First-principles data

We ran HSE06 ΔSCF on r2SCAN geometries on a Ga atom (neighbours O at 1.83, 1.86, 1.86, 1.93 and 2.15 Å; nearest metal Zn at 2.80 Å; 2.6 Å from the defect) at interstitial H (charge +1; as a hydroxyl; nearest metals Ga at 2.6 Å, In at 2.6 Å, In at 2.6 Å, In at 3.0 Å and Zn at 3.2 Å) in amorphous In-Ga-Zn oxide (In:Ga:Zn = 3:1:1) (remark: not checked against measurements; a learned potential made the glass; without the cell's charged background, about 0.2 eV higher per unit of positive charge) and found that its Ga 2p core-level binding energy shift relative to the Ga average in the defect-free film is 0.29 eV.

When an O atom (bonded to 1 In and 3 Zn at 1.96 to 2.22 Å) in a-In–Ga–Zn–O with cation ratio In:Ga:Zn = 1:1:2 (defect-free, quenched sample 1) is calculated with r2SCAN (remark: such values missed their lab check; a learned potential made the glass), the ¹⁷O C_Q is -2.26 MHz and the quadrupolar asymmetry parameter η_Q is 0.83.

We ran HSE06 on r2SCAN geometries on β-Ga2O3:Y (C2/m) with [Y] = 1.6×10²¹ cm⁻³ (4.17% of the Ga sites) (periodic array of neutral dopants, site beside 6 O, at the undoped r2SCAN lattice, site symmetry m, no spin-orbit coupling) (remark: not checked against measurements) and found that its ΔE_VBM (doped minus undoped, host cores aligned) is -0.016 eV, its remaining spectral weight at the top of the valence band is 94 %, its VBM weight on Y is 0.4 %, its E_C(doped) − E_C(undoped) with the host cores aligned is 0.145 eV, its Bloch character retained by the conduction band edge is 94 % and its Y contribution to the conduction band minimum is 0.9 %.

When dissociative electron ionisation of an isolated Si2H5Cl molecule into SiH2Cl⁺, neutral SiH3 and 2 outgoing electrons (parent molecule: chlorodisilane) is calculated with PBE0-D3(BJ)//ωB97X-D3(BJ) (remark: not checked against measurements), the reaction threshold energy from thermochemistry at 0 K is 11.12 eV.

We ran harmonic transition-state theory on RPBE//rev-vdW-DF2 on the splitting of surface-bound OH into adsorbed hydrogen and oxygen atoms on Si-terminated NbSi2(10-12) (remark: the surface itself rearranges) and found that its log10 of the backward rate constant in site⁻¹ s⁻¹ at 300 °C and unit coverages is 1.2.

We ran B2GP-PLYP-D3(BJ)//ωB97X-D3(BJ) on the gas-phase dissociative electron attachment e⁻ + Ta(OMe)5 → Ta(OMe)4⁻ + OCH3 (remark: not checked against measurements) and found that its reaction threshold energy from thermochemistry at 0 K is 3.89 eV.

When an O atom (bonded to 1 In, 1 Ga and 2 Zn; 3.57 Å from the defect) at an O vacancy (charge 0; the missing O was bonded to 1 In, 1 Ga and 2 Zn; nearest metals Zn at 1.4 Å, Zn at 1.7 Å, In at 2.3 Å, Ga at 2.7 Å and Ga at 3.1 Å) in non-crystalline InGaZnO4 formed by cooling at 3 kelvin per picosecond is calculated with HSE06 on r2SCAN geometries (remark: such values missed their lab check; a learned potential made the glass; includes a lasting rearrangement of the glass), the ¹⁷O C_Q is -4.15 MHz.

We ran ωB97X-D3(BJ) on gaseous benzotriazole⁺ (doublet, cation of: benzotriazole) and found that its lowest Hirshfeld spin population on one N atom that bears no H is 0.01 and its highest Hirshfeld spin population on one N atom that bears no H is 0.06.

We ran ωB97X-D3(BJ) on gaseous IrO⁻ (triplet, anion of: iridium monoxide) and found that its r(Ir-O) is 1.700 angstrom.

We ran r2SCAN ΔSCF on r2SCAN+rVV10 geometries on a C atom (bonded to H, 2 C and Mg, and to Hf of the surface) of intact adsorbed MgCp2 on hydroxylated monoclinic HfO2(-111), with 2.3 terminal OH and 2.3 bridging OH per nm² (coverage 0.76 per nm²) (remark: not checked against measurements; partly dissociated, with a bond stretched by over 18%) and found that its ΔE_B(C 1s) relative to C bound to H, 2 C and Mg in the free Mg(C5H5)2 molecule is -1.50 eV, its initial-state part of the C 1s shift (relative to C bonded to H, 2 C and Mg in gaseous MgCp2) is -0.20 eV and its final-state (screening) part of the C 1s shift (relative to C bonded to H, 2 C and Mg in gaseous MgCp2) is -1.30 eV.

We ran r2SCAN on interstitial H in non-crystalline In-Ga oxide of metal ratio In:Ga = 3:1 (charge +1, as a hydroxyl whose O is bonded to In at 2.12 Å, In at 2.28 Å, In at 2.30 Å, with the next O 1.84 Å from H) (remark: a learned potential made the glass; this method's wavenumbers just missed their lab check) and found that its harmonic vibrational frequency of the O-H stretch is 3335 cm^-1, its O-H bond length is 0.987 angstrom and its Bader charge of H is 0.61 e.

When the reaction Pt(CH3)2(CO)2(g) → Pt(s) + 2 CO(g) + 2 CH3(g) is calculated with ωB97M-V with measured sublimation enthalpies (remark: this method missed its lab check), the 298 K reaction enthalpy is 2.81 eV.

We ran r2SCAN+rVV10 on HBr adsorbed on clean Si(100)-p(2×2) with tilted dimers, 3.4 molecules nm⁻² (1.18 nm² cell) (remark: from a provisional projection) and found that its initial mean ICOHP of intact Si–Si backbonds, surface Si later bonded to 1 added Br is -5.75 eV and its mean ICOHP of the intact Si–Si back bonds after modification, for surface Si bonded to 1 added Br is -5.33 eV.

We ran r2SCAN on r2SCAN+rVV10 geometries on reacted SiH2I2 (split into SiH (on Rh), H (on Rh) and 2 × I (on Rh)) on clean Rh(111) (coverage 1.01 per nm²) (remark: other products may be lower) and found that its work function with the adsorbate present is 4.56 eV.

When gaseous CH3CH2CHSH is calculated with ωB97M-V//ωB97X-D3(BJ) (remark: not checked against measurements), the EA_adiab is 0.59 eV.

When the reaction [C4H10O3P]H* + Hf(NEtMe)4 → [C4H10O3P]Hf(NEtMe)3* + HNEtMe (Hf(NEtMe)4 = tetrakis(ethylmethylamido)hafnium) at a full inhibitor layer of butylphosphonic acid (bound by BuPO3H2 → PC4H10O3* + ½ H2; 5.4 per nm²), less one molecule per cell, on clean W(110) (1.48 nm² cell) is calculated with rev-vdW-DF2//r2SCAN+rVV10 (remark: not checked against measurements; a chelated product may be lower; a product has no bond to the surface, and might desorb; the reference layer relaxed to a lower form; the separated products may be too high), the reaction energy from the separated reactants to the separated products is 0.11 eV.

When O vacancy in the vicinity of the a-InGaZnO4/a-SiO2 interface (0.7 Å into the amorphous InGaZnO4 from interface 2) is calculated with HISS (remark: one site in one model; one charge is only metastable; the glass itself may hold the carrier; the same calculation in HSE06 missed its lab check), the +1/0 CTL referenced to the VBM of amorphous InGaZnO4 is 3.69 eV.

When a C dangling-bond center (C occupying an outermost-layer Si site, three back bonds to C) near the interface in model 4 of SiO2 on the (0001) and (000-1) faces of 4H-SiC (0.9 Å into the 4H-SiC from interface 1, the Si face, (0001), of 4H-SiC against SiO2, total charge +1, reaction: C-H + H on an anion → bare C + H2) is calculated with r2SCAN + harmonic transition-state theory (remark: one path at one site in one model; only H's modes are counted; no tunnelling; the same calculation in HSE06 missed its lab check), the kinetic isotope effect on the reverse rate constant, k_H/k_D, at 125 °C is 2.3 and the kinetic isotope effect on the reverse rate constant, k_H/k_D, at 400 °C is 2.1.

When AlCl3 adsorbed on bare monoclinic ZrO2(-111) (coverage 0.75 per nm², reacted: split into AlCl2 (on O and Zr) and Cl (on Zr), 1 Al-Cl bond opened) is calculated with RPBE-D3//r2SCAN+rVV10 (remark: not checked against measurements; counts from the monomer, though the vapour can be largely dimers; other products may be lower), the reactive adsorption energy from the gas (negative if exothermic) is -2.82 eV.

When Nb-doped 2H-MoSe2 (P63/mmc) with 3.12% of Mo sites substituted (5.0×10²⁰ cm⁻³) (bulk layered crystal, periodic array of neutral dopants, at the undoped r2SCAN+rVV10 lattice, no spin-orbit coupling) is calculated with LAK on r2SCAN+rVV10 geometries (remark: not checked against measurements), the energy of the conduction valley at 0.25 of the way from K to H relative to the band edge (undoped host) is 0.172 eV, the change on doping in the energy of the conduction valley at 0.25 of the way from K to H relative to the band edge is 0.006 eV, the depth of the valence valley at K below the valence band edge (undoped host) is 0.315 eV and the change on doping in the depth of the valence valley at K below the valence band edge is -0.048 eV.

We ran HSE06 on r2SCAN geometries on an O atom (bonded to 1 Ga and 3 Zn; 2.94 Å from the defect) at an O vacancy holding one H (charge -1; as H on metal; the missing O was bonded to 1 Ga and 2 Zn; nearest metals Ga at 1.5 Å, Zn at 1.7 Å, Zn at 1.8 Å, Zn at 2.7 Å and Ga at 3.3 Å) in a-In–Ga–Zn–O with cation ratio In:Ga:Zn = 1:3:6 (remark: such values missed their lab check; a learned potential made the glass; metals trap two of the electrons, and in HSE06 such forms are almost never as stable as charge +1) and found that its ¹⁷O C_Q is -2.34 MHz.

When oxygen interstitial (O_i) in a-In-Ga-Zn-O with In:Ga:Zn = 3:1:2 (at a site where it rests at charge 0 as a peroxide ion, with O bonded to Ga at 1.86 Å, In at 2.27 Å, and O bonded to Zn at 2.02 Å, In at 2.32 Å) is calculated with HSE06 (relaxed in HSE06) (remark: a learned potential made the glass; not checked against measurements, and a related check on crystals missed; one site in one model), the U_eff is -0.92 eV.

When O2 adsorbed on α-cristobalite SiO2(101) with 2.4 × 10¹⁴ OSiMe3 and 2.4 × 10¹⁴ OH per cm² (coverage 0.61 per nm², reacted: CH3O2 (with CH3 from the surface, on Si)) is calculated with r2SCAN+rVV10 (remark: not checked against measurements; one of several forms of this termination; other products may be lower), the reactive adsorption energy from the gas (negative if exothermic) is -1.96 eV.

We ran PBEsol with a finer k-mesh on r2SCAN+rVV10 geometries on a zero-bias MIM junction of FE Hf0.5Zr0.5O2(001) (Pca2_1) with Mo(110) on both sides (8 cation planes thick, ordered alloy, bcc Mo strained to fit the film, single domain, polarization counted from cubic fluorite, with Si in place of all the outermost cations at its top interface, at the bottom electrode) (remark: the same calculation in r2SCAN+rVV10 missed its lab check; an interface reacted; includes any change in the interface's bonding) and found that its switching-induced shift of the electron injection barrier (P away from minus toward the electrode) is 0.03 eV.